1. Rb2SnH5F (I4mm): PET-OMat-S (machine-learned potential) atomic volume 19 Å³ per atom
2. Ru-Ni-Al compound Ru2NiAl (Fm-3m), (001) in-plane biaxial strain of +1%: DFT-HSE06 density of states within about 0.2 eV of the Fermi energy 0.739 states/eV per atom
3. V2MoO6 (P-31m), on the lattice of Ta2MoO6: DFT-r2SCAN calculated band gap 0.0 eV
4. Mn-Fe-Pt-Ni compound Mn2FePtNi2 (P4mm): optB88-vdW (remark: doubtful: it includes the strain energy of another functional's geometry) E_f -0.1 eV per atom